Ag2SiS3 (P21/c) by r2SCAN → average distance from Si to its 4 nearest neighbors 2.137 Å